Computed values

When Ga4PdIr3Sr2 (P-4m2) is calculated with DFT (r2SCAN), the unscreened Drude ħω_p is 3.72 eV, the lowest of the three principal unscreened plasma energies is 3.07 eV, the lowest plasmon excitation energy is 13.02 eV, the −Re(ε)/Im(ε) at a wavelength of 633 nm is 0.28, the solar absorptance of an opaque sample is 38 % and the visible light transmission (VLT) through a 10 nm film is 25 %. We ran DFT (r2SCAN) on Ir3RuFe4 (I4/mmm) and found that its resistivity–mean free path product along the worst axis is 25.1 ×10⁻¹⁶ Ω m². When Ga3Ni4Y2Si (P-4m2) is calculated with DFT (r2SCAN), the distance between the nearest nickel and gallium atoms is 2.35 Å, the distance between the nearest nickel and silicon atoms is 2.35 Å and the distance between the nearest yttrium and nickel atoms is 3.08 Å. We ran r2SCAN+U shifted to the HSE06 gap on NiPd2O6Se (C2/c) and found that its n at 589 nm along the indicatrix axis 24° from the crystallographic c axis is 4.62, its refractive index n along [010] at λ = 589 nm is 3.61 and its real part of the refractive index at 589 nm with the electric field 40° off the a axis is 3.55. When CdAu2Y (Fm-3m) is calculated with DFT (r2SCAN), the lightness in the CIE L*a*b* color space is 87, the CIELAB a* is -2, the CIE 1976 b* coordinate is 24 and the CIELAB chroma C* is 24. When Au2Mg3Ca2 (C2/m) is calculated with DFT (r2SCAN), the second-order elastic constant C44 is 41.2 GPa, the second-order elastic constant C55 is 21.3 GPa, the second-order elastic constant C66 is 28.5 GPa, the second-order elastic constant C15 is -0.4 GPa, the second-order elastic constant C25 is 1.6 GPa and the second-order elastic constant C35 is 7.2 GPa. When ordered Ba0.75Sr0.25B6 (P4/mmm) is calculated with DFT (r2SCAN), the D(EF) is 0.010 per eV per atom. When MnCa2Se3 (Pnma) is calculated with DFT (r2SCAN), the m*h,∥c is 1.4 m_e, the mh* (∥ a) is 2.4 m_e and the mh* (∥ b) is 4.8 m_e. We ran r2SCAN+rVV10 shifted to the HSE06 gap on PH5I2 (Cm) and found that its optical absorption edge at 1 μm⁻¹ (direct transitions only) is 4.52 eV, its theoretical energy difference ΔE (absorption onset minus band gap) is 0.01 eV, its optical absorption edge at 10 μm⁻¹ (direct transitions only) is 4.62 eV, its direct absorption coefficient at 589 nm is 0.00 per μm and its limiting efficiency of a 0.5-micrometre-thick solar cell based on the direct absorption spectrum is 0.0 %. When TaThLa2O6Cl3 (Pm) is calculated with DFT (r2SCAN), the 3p orbital population per Cl atom (occupied states) is 5.4 and the normalized first moment of the occupied Cl 3p projected density of states about the VBM is -1.69 eV. When Ta6Mn5Fe (Immm) is calculated with DFT (r2SCAN), the distance between the nearest tantalum and manganese atoms is 2.63 Å and the distance between the nearest tantalum and iron atoms is 2.64 Å. We ran r2SCAN+rVV10 on Np3LiK2S8 (P1) and found that its 3p orbital population per K atom (occupied states) is 6.0, its normalized first moment of the occupied K 3p projected density of states about the VBM is -13.31 eV, its 6d orbital population per Np atom (occupied states) is 2.4, its 5f orbital population per Np atom (occupied states) is 3.9, its normalized first moment of the occupied Np 5f projected density of states about the VBM is -0.88 eV and its 3p orbital population per S atom (occupied states) is 4.6.